First-principles data

r²SCAN gives a Zn atom (bonded to 4 O; 3.44 Å from the defect) at an O vacancy (charge +2; the missing O was bonded to 1 In, 2 Ga and 1 Zn; nearest metals In at 2.2 Å, Zn at 2.4 Å, Ga at 2.5 Å, Ga at 2.8 Å and In at 3.1 Å) in amorphous InGaZnO4 (cooled at 3 K/ps) (remark: not checked against measurements; a learned potential made the glass; without the cell's charged background, about 0.2 eV higher per unit of positive charge; with the core hole its sign may differ) an initial-state Zn 1s binding energy relative to the average for zinc in the defect-free film of 0.20 eV and a change in the atom's initial-state Zn 1s binding energy on introducing the defect of -0.02 eV.